{"compound": "Nb4S3Se5", "space_group": "P3m1", "method": "r2SCAN+D3(BJ)", "remark": "without LO-TO splitting", "highest phonon wavenumber at q = 0 (without LO–TO splitting) [cm^-1]": 370}
{"compound": "cesium rubidium sodium sulfide CsRbNa2S2", "space_group": "P4mm", "method": "HSE06", "remark": "without LO-TO splitting", "highest phonon wavenumber at q = 0 (without LO–TO splitting) [cm^-1]": 220}
{"compound": "GaAlNP", "space_group": "P3m1", "system": "under uniaxial strain of -1.5% in the [11-20] direction", "method": "PBEsol", "remark": "without LO-TO splitting", "highest phonon wavenumber at q = 0 (without LO–TO splitting) [cm^-1]": 703}
{"compound": "Cd3Mg2S4Te", "space_group": "R3m", "method": "PET-OMat-S+D3(BJ) (machine-learned potential)", "remark": "without LO-TO splitting", "highest phonon wavenumber at q = 0 (without LO–TO splitting) [cm^-1]": 380}
{"compound": "KRbLaYTe4", "space_group": "P2/m", "system": "biaxial ε∥ = +1.6%, (001) plane", "method": "r²SCAN", "remark": "without LO-TO splitting", "highest phonon wavenumber at q = 0 (without LO–TO splitting) [cm^-1]": 158}
{"compound": "strontium indium fluoride SrInF5", "space_group": "P-1", "method": "PET-MAD-S 1.6 (machine-learned potential)", "remark": "without LO-TO splitting", "highest phonon wavenumber at q = 0 (without LO–TO splitting) [cm^-1]": 495}
{"compound": "MoP2 (molybdenum diphosphide)", "space_group": "Cmc21", "system": "biaxial ε∥ = +1%, (100) plane", "method": "PBEsol", "remark": "without LO-TO splitting", "highest phonon wavenumber at q = 0 (without LO–TO splitting) [cm^-1]": 515}
{"compound": "Nb3TiMo4 intermetallic", "space_group": "P4/mmm", "method": "HSEsol", "remark": "without LO-TO splitting", "highest phonon wavenumber at q = 0 (without LO–TO splitting) [cm^-1]": 290}
{"compound": "LaYTl2S4", "space_group": "P2/m", "system": "+2.4% biaxial strain in the (001) plane", "method": "PBEsol", "remark": "without LO-TO splitting", "highest phonon wavenumber at q = 0 (without LO–TO splitting) [cm^-1]": 254}
{"compound": "delta-AuSn", "space_group": "P63/mmc", "system": "ε = +1% along [11-20], all other strain components zero", "method": "HSE06", "remark": "without LO-TO splitting", "highest phonon wavenumber at q = 0 (without LO–TO splitting) [cm^-1]": 157}
{"compound": "In6P3AsSb2", "space_group": "P3m1", "system": "-1.5% uniaxial strain along [1-100]", "method": "SG4", "remark": "without LO-TO splitting", "highest phonon wavenumber at q = 0 (without LO–TO splitting) [cm^-1]": 314}
{"compound": "Cs5K3S2Se2", "space_group": "Cm", "system": "under uniaxial strain of +1.2% in the [100] direction", "method": "r²SCAN", "remark": "without LO-TO splitting", "highest phonon wavenumber at q = 0 (without LO–TO splitting) [cm^-1]": 174}
{"compound": "cadmium zinc selenide CdZn4Se5", "space_group": "R3m", "system": "biaxial ε∥ = -1.5%, (0001) plane", "method": "PBEsol", "remark": "without LO-TO splitting", "highest phonon wavenumber at q = 0 (without LO–TO splitting) [cm^-1]": 243}
{"compound": "AlGa3N2As2", "space_group": "P3m1", "method": "r²SCAN", "remark": "without LO-TO splitting", "highest phonon wavenumber at q = 0 (without LO–TO splitting) [cm^-1]": 637}
{"compound": "LaScPt2Zn intermetallic", "space_group": "I-4m2", "system": "+3% biaxial strain parallel to (001), zero out-of-plane strain", "method": "r²SCAN", "remark": "without LO-TO splitting", "highest phonon wavenumber at q = 0 (without LO–TO splitting) [cm^-1]": 226}
{"compound": "Mg2Sn2P3As", "space_group": "C2", "system": "biaxial ε∥ = +0.75%, (001) plane", "method": "r²SCAN", "remark": "without LO-TO splitting", "highest phonon wavenumber at q = 0 (without LO–TO splitting) [cm^-1]": 353}
{"compound": "Sc2O2S", "space_group": "P-3m1", "method": "MACE-MPA-0 (machine-learned potential)", "remark": "without LO-TO splitting", "highest phonon wavenumber at q = 0 (without LO–TO splitting) [cm^-1]": 449}
{"compound": "Al2Ga2SbAs3", "space_group": "Pmm2", "system": "biaxial ε∥ = +0.75%, (001) plane", "method": "GFN1-xTB (tight binding)", "remark": "without LO-TO splitting", "highest phonon wavenumber at q = 0 (without LO–TO splitting) [cm^-1]": 352}
{"compound": "chromium copper telluride CrCuTe4", "space_group": "P2/m", "system": "+3% biaxial strain parallel to (100), zero out-of-plane strain", "method": "r²SCAN", "remark": "without LO-TO splitting", "highest phonon wavenumber at q = 0 (without LO–TO splitting) [cm^-1]": 221}
{"compound": "Zr2TaC2N", "space_group": "I4/mmm", "method": "PBEsol", "remark": "without LO-TO splitting", "highest phonon wavenumber at q = 0 (without LO–TO splitting) [cm^-1]": 580}
{"compound": "HfTa3C2N2", "space_group": "P3m1", "method": "PBEsol", "remark": "without LO-TO splitting", "highest phonon wavenumber at q = 0 (without LO–TO splitting) [cm^-1]": 601}
{"compound": "HfSiC2", "space_group": "Cm", "method": "PET-OMAD-S (machine-learned potential)", "remark": "without LO-TO splitting", "highest phonon wavenumber at q = 0 (without LO–TO splitting) [cm^-1]": 772}
{"compound": "CaMg", "space_group": "Pm-3m", "method": "PBEsol", "remark": "without LO-TO splitting", "highest phonon wavenumber at q = 0 (without LO–TO splitting) [cm^-1]": 206}
{"compound": "Ni2AgZn intermetallic", "space_group": "Fm-3m", "system": "P = 16 GPa", "method": "optB88-vdW", "remark": "without LO-TO splitting", "highest phonon wavenumber at q = 0 (without LO–TO splitting) [cm^-1]": 264}